First-principles data

According to r2SCAN meta-GGA, a sheet of Pt3S2Te3Se has a mixing energy relative to isostructural Pt3S2Se4 and Pt3S2Te4 sheets of 8.524 meV per atom.

According to DFT-LDA, a sheet of Pt3S2TeSe3 (remark: doubtful: it includes the strain energy of another functional's geometry) has a mixing energy relative to isostructural Pt3S2Se4 and Pt3S2Te4 sheets of 5.022 meV per atom.